TiCu2Ir (P4mm), on the lattice of TiCu2Al by PBEsol => resistivity times mean free path, ρλ (in the basal plane) 10.67 10⁻¹⁶ Ω m², resistivity times mean free path, ρλ (along c) 10.15 10⁻¹⁶ Ω m²
NiCu2Zn (P4/mmm) by r2SCAN => resistivity times mean free path, ρλ (in the basal plane) 9.510 10⁻¹⁶ Ω m², resistivity times mean free path, ρλ (along c) 18.77 10⁻¹⁶ Ω m²
rock-salt TiN (Fm-3m), +1% biaxial strain in the (001) plane by r2SCAN+D3(BJ) => resistivity times mean free path, ρλ (in the basal plane) 6.097 10⁻¹⁶ Ω m², resistivity times mean free path, ρλ (along c) 5.961 10⁻¹⁶ Ω m², energy relative to the unstrained cell 4.250 meV/atom, mean in-plane stress, positive in tension 6.938 GPa
Pt2Ru (P-3m1) by r2SCAN => resistivity times mean free path, ρλ (in the basal plane) 4.575 10⁻¹⁶ Ω m², resistivity times mean free path, ρλ (along c) 6.634 10⁻¹⁶ Ω m²
GaRhPdTi (I-4m2) by r2SCAN => resistivity times mean free path, ρλ (in the basal plane) 70.32 10⁻¹⁶ Ω m², resistivity times mean free path, ρλ (along c) 24.49 10⁻¹⁶ Ω m²
ScY2CuN (P4/mmm) by PBEsol => resistivity times mean free path, ρλ (in the basal plane) 18.09 10⁻¹⁶ Ω m², resistivity times mean free path, ρλ (along c) 16.36 10⁻¹⁶ Ω m², Poisson's ratio (Hill average) 0.243, longitudinal speed of sound in a polycrystal 5.822 km/s, transverse speed of sound in a polycrystal 3.391 km/s, elastic Debye temperature 418.7 K
SnInPt2 (P4/mmm) by r2SCAN => resistivity times mean free path, ρλ (in the basal plane) 10.95 10⁻¹⁶ Ω m², resistivity times mean free path, ρλ (along c) 10.59 10⁻¹⁶ Ω m²
AlRh (P4/mmm) by PBEsol => resistivity times mean free path, ρλ (in the basal plane) 17.08 10⁻¹⁶ Ω m², resistivity times mean free path, ρλ (along c) 16.90 10⁻¹⁶ Ω m²
AlHfSc2C (P4/mmm) by PBEsol => resistivity times mean free path, ρλ (in the basal plane) 22.16 10⁻¹⁶ Ω m², resistivity times mean free path, ρλ (along c) 17.01 10⁻¹⁶ Ω m², Poisson's ratio (Hill average) 0.186, longitudinal speed of sound in a polycrystal 6.592 km/s, transverse speed of sound in a polycrystal 4.095 km/s, elastic Debye temperature 517.6 K
Ga2Pt2YSr (P-3m1) by PBEsol => resistivity times mean free path, ρλ (in the basal plane) 10.09 10⁻¹⁶ Ω m², resistivity times mean free path, ρλ (along c) 25.62 10⁻¹⁶ Ω m², Poisson's ratio (Hill average) 0.345, longitudinal speed of sound in a polycrystal 3.623 km/s, transverse speed of sound in a polycrystal 1.762 km/s, elastic Debye temperature 212.3 K
AlGaSc (P-6m2) by r2SCAN => resistivity times mean free path, ρλ (in the basal plane) 20.45 10⁻¹⁶ Ω m², resistivity times mean free path, ρλ (along c) 10.18 10⁻¹⁶ Ω m²
Zn2Sr (P6/mmm) by BEEF-vdW => resistivity times mean free path, ρλ (in the basal plane) 10.38 10⁻¹⁶ Ω m², resistivity times mean free path, ρλ (along c) 12.72 10⁻¹⁶ Ω m²